Relaxed structures from a DFT study of the gas-phase oxygen transfer RuH2(PF3)3 + N2O → RuH2(O)(PF3)3 + N2

They can include metastable forms and fragments. Learned potentials proposed many of the starting structures.

A free molecule (9 F, 2 H, 1 O, 3 P and 1 Ru atoms, triplet), relaxed in ωB97X-D3(BJ):
16
pbc="F F F"
Ru 0.369 -0.218 0.131
F -1.525 -1.519 -2.304
P -1.371 -0.327 -1.316
F -2.807 -0.325 -0.715
F -1.546 0.846 -2.323
F 3.119 0.748 -1.326
P 1.685 1.212 -0.956
F 2.03 2.53 -0.218
F 1.261 1.818 -2.326
F -0.033 -2.177 2.702
P -0.628 -0.935 1.987
F -2.131 -1.342 1.994
F -0.654 0.053 3.181
H -0.428 1.193 0.529
H 1.424 0.229 1.287
O 1.236 -1.785 -0.328

The reactants' complex (9 F, 2 H, 2 N, 1 O, 3 P and 1 Ru atoms, singlet), relaxed in ωB97X-D3(BJ):
18
pbc="F F F"
Ru 0.196 -0.201 0.167
F -2.614 1.325 -0.633
P -1.943 0.331 0.381
F -2.439 1.006 1.7
F -3.019 -0.8 0.316
F 0.782 -3.324 -0.293
P 0.025 -2.112 -0.904
F 0.569 -2.215 -2.369
F -1.35 -2.818 -1.128
F 2.002 2.276 1.276
P 1.086 1.083 1.712
F 2.062 0.402 2.713
F 0.213 1.843 2.76
H -0.001 -1.157 1.42
H 1.756 -0.706 0.14
N 0.622 1.044 -1.527
N 0.887 1.677 -2.402
O 1.166 2.348 -3.328
